DFT results

Formula	Space group	Theory	Remark	r2SCAN adsorption energy of C relative to that of O [eV]
C15 ZrMo2	Fd-3m	r²SCAN	+3.41 eV and +3.14 eV on other faces	3.58
YRh3	P63/mmc	r²SCAN	+2.30 eV on another face	3.29